Computed values

A15 V3Pd in #223, [001]–[110] shear strain: +3.38% by r2SCAN => DOS within ~0.2 eV of EF 1.492 states/eV per atom, energy difference ΔE with respect to the unstrained lattice 3.297 meV/atom, σ_shear 2.339 GPa